At the HISS level, interstitial hydrogen close to the interface of a-Al2O3 on 1L MoS2 (0.1 Å inside 1L MoS2 from interface #2, 1 O neighbours at charge +1, 1 Al neighbours at charge -1) (remark: one site in one model; one charge is only metastable; includes a wider rearrangement of the stack; not converged with the cell's size; its depth differs with its charge; the same calculation in HSE06 missed its lab check) shows a transition level above valence band of monolayer MoS2 (+1/0) of 4.30 eV.